According to B2GP-PLYP-D3(BJ)//ωB97X-D3(BJ), the gas-phase dissociation Ga(iPr) → Ga + iPr (remark: not checked against measurements) has a bond dissociation energy at 0 K of 2.25 eV.
At the CCSD(T)//ωB97X-D3(BJ) level, the reaction RuOCl₂(g) → RuCl₂(g) + O(g) (remark: not checked against measurements; some of this molecule's thresholds have a large triples correction; a ground state's spin is unsure; spin-contaminated) shows a bond dissociation energy at 0 K of 4.37 eV.